Computed values

- Mn5Si3-type Zr5Si3 (space group P63/mcm), dilute Ga solute: r²SCAN (remark: it replaces Si; with a chemical potential of -1.84 eV for the replaced atom) E_sol relative to the pure solute element -1.17 eV
- Fe9LaSi4 (space group I4/mcm), isolated P solute atom: r²SCAN (remark: it replaces Si; with a chemical potential of -0.76 eV for the replaced atom) E_sol relative to the pure solute element -1.02 eV
- rock-salt vanadium mononitride, isolated Bi solute atom: r²SCAN (remark: it replaces V; with a chemical potential of -1.42 eV for the replaced atom) E_sol relative to the pure solute element 6.77 eV
- Al8C7Zr (space group R-3m), isolated Si solute atom: r²SCAN (remark: it replaces Al; with a chemical potential of -0.39 eV for the replaced atom) E_sol relative to the pure solute element -1.14 eV